{"formula": "1T-SnSe2", "sg": "P-3m1", "case": "Bi substituting for Sn, 1 in 9", "xc": "LDA (VWN)", "calculated energy gap between occupied and unoccupied states [eV]": 0.000}
{"formula": "monoclinic silver telluride", "case": "substitutional Sb impurity at the Te site, 1 in 8", "xc": "r²SCAN", "calculated energy gap between occupied and unoccupied states [eV]": 0.000}